r²SCAN + Landauer transport gives the (211) twin boundary in MnP-type NiSi (remark: this method missed its lab check on pure metals' clean boundaries) a RA of 1.50 fΩ m², a mean electron reflection probability of 48.4 % and a G/A (Landauer) of 0.3232 ×10¹⁵ S/m². r²SCAN + Landauer transport gives the Σ43 (556)[1-10] symmetric tilt grain boundary in bcc Ta (remark: this method missed its lab check; a lower structure may exist; may depend on the cell's size; may not be converged) a RA of 1.22 fΩ m², a mean electron reflection probability of 67.7 % and a G/A (Landauer) of 0.5550 ×10¹⁵ S/m².